Calculations on RhI2 adsorbed on Rh(111) with rev-vdW-DF2 (remark: this method missed its lab check) yield a formation energy relative to Rh(s), HI(g) and H2(g) of -3.29 eV.
With rev-vdW-DF2, we obtain for Mo(CH3)Cl3 adsorbed on the Mo (111) facet (remark: this method missed its lab check; some starts fell apart, so it may be short-lived) a formation energy referenced to solid Mo and gas-phase CH4, HCl and H2 of -5.51 eV.